* Au2Br3Cl (Pm): BEEF-vdW (remark: doubtful: it relaxed to a cell whose proportions differ from the given one's by over 8%) volume per atom 33.7 A^3/atom
* Ag3SbTe4 (I-42m): hybrid DFT (HSE06) volume per atom 33.5 A^3/atom